| crystal | symmetry | system | theory | remark | result |
|---|---|---|---|---|---|
| ScIn3N4 | Pm-3m | neutral missing Sc atom (V_Sc), cell size N_atoms = 32 | PBEsol | - | total magnetization of the cell 1.076 Bohr magnetons; largest atomic spin magnetic moment 0.090 Bohr magnetons |
| RuSeTe | Pmn2_1 | (100) surface plane, 5.9-Å-thick slab | r2SCAN | doubtful: it includes the strain energy of another functional's geometry | surface formation energy 1.23 J m-2 |